At the r2SCAN level, La$_{2}$Ni$_{4}$GeP$_{3}$ (space group P4mm, tetragonal) shows a DOS within ~0.4 eV of E$_{F}$ of 0.506 states/eV per atom.

According to LDA, the (110) facet of dipotassium peroxide (space group Cmce, orthorhombic) (film thickness 7.2 Å) (remark: doubtful: it includes the strain energy of another functional's geometry) has a surface energy σ of 0.49 J m-2.

At the HSE06 level, the (110) surface of La3ZnIn2 (space group P4/mmm) (8.0 Å film) shows a DOS within ~0.2 eV of E$_{F}$ of 0.946 states/eV per atom.

According to HSE12s, a neutral C vacancy in C (space group P6/mmm) (72-atom cell) has a calculated HOMO-LUMO energy gap ΔE$_{HL}$ of 0.000 eV.

According to r2SCAN, Sc2Si3Ge3 (space group C2/m) has a Debye temperature (elastic) of 478.9 K.

According to HSE12s, CaMnFeGe$_{2}$ (space group I-4m2, tetragonal) has a calculated band gap of 0.00 eV.

At the HSE06 level, a two-dimensional structure of SnZrO$_{3}$ (space group R-3, rhombohedral) (1L nanosheet) (remark: doubtful: it includes the strain energy of another functional's geometry) shows an enthalpy of formation of -2.60 eV atom⁻¹.

According to r2SCAN, a neutral As interstitial in Sr5Si2As (space group I4/mcm) (32-atom cell) has a largest displacement of a host atom of 0.344 Å.

At the HISS level, the (101) surface of WNi4 (space group I4/m) (6.0 Å film) shows a calculated band gap of 0.00 eV.

At the HSE06+D3 level, BiSb$_{7}$S$_{12}$ (space group Pm, monoclinic) shows an average distance from Sb to its 3 nearest neighbors of 2.560 Å and an average distance from Bi to its 3 nearest neighbors of 2.617 Å.

At the r2SCAN+SOC level, the (010) facet of Ti$_{3}$Mo$_{2}$Pt (space group Cmmm, orthorhombic) (film thickness 6.6 Å) shows a DOS within ~0.2 eV of E$_{F}$ of 1.106 states/eV per atom.

At the HSE06 level, Sr$_{2}$FeAuO$_{6}$ (space group R-3, rhombohedral) (remark: not the ground state; doubtful: it includes the strain energy of another functional's geometry) shows an enthalpy of formation of -1.56 eV atom⁻¹.

According to r2SCAN, Nb substituting for Zr in Rb2ZrCl2I4 (space group C2/m) (1 in 4) has a M$_{tot}$ per cell of 1 μ_B and a largest on-site spin moment of 0.703 μ_B.

According to HSE12, the (001) surface of La2Ni3Si2 (space group C2/m) (5.9 Å film) (remark: doubtful: it includes the strain energy of another functional's geometry) has a surface energy σ of 1.31 J m-2.

At the HSE03 level, a two-dimensional structure of CoCrS$_{2}$Br$_{2}$ (space group P2$_{1}$/m, monoclinic) (2-layer slab) shows an E$_{vac}$ − E$_{CBM}$ of 5.21 eV.

At the r2SCAN level, a (010)-oriented film of LaNi$_{2}$Zn$_{5}$ (~7 Å thick, indexed on the ordered crystal's axes, outermost Zn replaced by Cd) (remark: doubtful) shows a DOS within ~0.2 eV of E$_{F}$ of 0.581 states/eV per atom.

According to r2SCAN, the (100) facet of CsCuF$_{3}$ (space group P4/mbm, tetragonal) (film thickness 6.4 Å) has a mean nearest-neighbour (NN) spacing of 2.073 Å, a slab thickness between the outermost nuclei of 5.380 Å and a shortest nearest-neighbor distance of 1.818 Å.

At the PBEsol level, the (100) facet of Ir$_{3}$Cu$_{4}$Al$_{3}$ (space group P2/m, monoclinic) (film thickness 22.5 Å) shows an E$_{vac}$ − E$_{F}$ of 4.70 eV.

According to PBEsol, In$_{2}$Ga$_{2}$AlAs$_{5}$ (space group I-4m2, tetragonal) (remark: without LO-TO splitting) has a top zone-centre optical mode of 358 1/cm.

According to r2SCAN, Co$_{3}$BSn (space group Pm-3m, cubic) has a DOS within ~0.4 eV of E$_{F}$ of 0.767 states/eV per atom.

According to r2SCAN, MgTe (space group F-43m) has an effective mass of electrons of 0.19 m_0.

At the r2SCAN+D3(BJ) level, a sheet of LiZnCl3 (space group Cmc21) (1 layer) (remark: doubtful) shows a hole effective mass m$_{h}$* harmonically averaged over directions of 1.233 m_0.

According to PBEsol, a titanium substitutional on vanadium (Ti$_{V}$) in TaNb$_{4}$VN$_{6}$ (space group R3, rhombohedral) (sublattice concentration 1/4) has a ΔE$_{sub}$ of -1.43 eV.

According to PBEsol, Cu2Ge3O8 (space group C2/m) (remark: not the ground state) has a Debye temperature (elastic) of 537.6 K.

At the PBEsol level, CuSn$_{2}$As$_{3}$ (space group Cc, monoclinic) shows a mean atomic volume of 25.3 A^3/atom.

At the HSE06 level, RhNi$_{3}$Se$_{8}$ (space group P-3m1, trigonal) (remark: doubtful: it includes the strain energy of another functional's geometry) shows an enthalpy of formation of -0.38 eV atom⁻¹.

At the PBEsol level, Mg2OS (space group Pmmn) shows a calculated largest energy gap near the Fermi level of 3.163 eV and a calculated HOMO-LUMO energy gap ΔE$_{HL}$ of 3.163 eV.

At the r2SCAN level, the (001) facet of Y$_{3}$Pt$_{2}$Ni (space group P2$_{1}$/m, monoclinic) (film thickness 10.5 Å) shows a calculated band gap of 0.00 eV.

According to MACE-MPA-0+D3(BJ) (machine-learned potential), LaAuO (space group P4/nmm, tetragonal) has a softest optical mode frequency at q = 0 (negative if unstable) of 61.32 1/cm.

At the PBEsol level, a (110) film of K2Li2SnTe4 (about 9 Å thick (on the ordered crystal's own axes), with Se for the outermost Te) shows a mean nearest-neighbour (NN) spacing of 2.819 Å, a height difference Δz between the highest and lowest atoms of 7.239 Å and a distance from a substituted site to the nearest host atom in the film of 2.515 Å.

At the r2SCAN+SOC level, a neutral platinum monovacancy (V$_{Pt}$) (site 1 of 5) in La$_{2}$Pt$_{8}$P (space group Cm, monoclinic) (33 atoms per supercell) shows a DOS within ~0.4 eV of E$_{F}$ of 0.448 states/eV per atom.

At the PET-MAD-S 1.6 (machine-learned potential) level, VWGe$_{4}$ (space group C2/m, monoclinic) shows a modulus of rigidity (Hill average) of 132.3 GPa, an E$_{VRH}$ of 309.7 GPa, a ν$_{H}$ of 0.170, a longitudinal sound velocity v$_{l}$ (polycrystalline) of 5.802 km/s, a speed of sound (shear waves, polycrystal) of 3.658 km/s and a Debye temperature (elastic) of 489.3 K.